formula & space group & system & theory & WF [eV] \\
\hline
AuSn$_4$ intermetallic & No. 88 & (1 1 0) surface, film thickness 8.8 Å & DFT-r2SCAN & 4.1 \\